1. Fr2K2OBr2 [I4/mmm]: PBE0-1/3 volume 37 Å³/atom
2. Ta3Mn2Fe [P4/mmm]: PBEsol (remark: without LO-TO splitting) highest zone-center phonon 275 cm-1
3. Ni2PdZn3 [P4/mmm], fixed Rh2PdZn3 cell: PBEsol density of states within about 0.2 eV of the Fermi level 0.535 states/eV per atom, Drude plasma energy (mean over directions) 5.572 eV, Drude plasma energy (in the basal plane) 5.710 eV, Drude plasma energy (along c) 5.286 eV, resistivity times mean free path, ρλ (mean over directions) 9.070 10⁻¹⁶ Ω m², resistivity times mean free path, ρλ (in the basal plane) 8.746 10⁻¹⁶ Ω m²
4. TaFeIr2 [I-4m2]: PBEsol+SOC (remark: not the ground state) magnetic moment 0.5 μB/atom
5. Ni3In [P63/mmc], -2.4% uniaxial strain along [1-100]: r2SCAN magnetic moment 0.2 μB/atom
6. OsPt5 [Cmmm]: SOGGA11 density of states within about 0.2 eV of the Fermi level 1.298 states/eV per atom
7. Mg2ScPd [F-43m]: AM05+SOC density of states within about 0.2 eV of the Fermi level 0.857 states/eV per atom, mean Fermi velocity 3.481 10⁵ m/s
8. Li2YO6I [R-3]: PBEsol formation energy -1.9 eV/atom
9. Mg3HfTi2N6 [C2/m]: r2SCAN (remark: without LO-TO splitting) highest zone-center phonon 707 cm-1
10. HfTaZnGa [I-4m2]: r2SCAN formation energy -0.2 eV/atom
11. GaAlPSb [Pmc21]: HSE06 calculated band gap 0.9 eV
12. La5C [R-3m]: r2SCAN+SOC density of states within about 0.2 eV of the Fermi level 0.986 states/eV per atom
13. ZrTa2CN2 [I4mm]: PET-MAD-S 1.6 (machine-learned potential) bulk modulus 244 GPa
14. TiNb4 [C2/m]: HSE06 density of states within about 0.2 eV of the Fermi level 0.973 states/eV per atom
15. ZrTaC2 [P-3m1]: PBEsol volume 12 Å³/atom
16. InSbS3 [Cmc2_1]: rVV10 formation energy -0.5 eV/atom